Within HSE06, H as an interstitial at the interface of SiO2 on Si(001), graded model (1.69×10¹⁴ per cm²) (remark: another sort of site lies lower; energies inside the oxide are probably several eV too high; a lone dopant may differ; an idealized interface; this method failed its lab check) is found to have an interstitial site energy in the bulk-like region of Si, referenced to the main interfacial site of 0.56 eV, a ΔE (main interface site → interfacial interstitial site) of 0.00 eV, a relative energy of the impurity substituting for O at the interface, referenced to the main interface site of -0.20 eV and an interstitial energy in the SiO₂ interior with respect to the main interface site of 1.05 eV.
Within r²SCAN+rVV10 with HSE06 band edges, Fm-3m HfO2(111) on R-3m GeSb2Te4(0001) is found to have a VBM of the film relative to the substrate of -2.78 eV.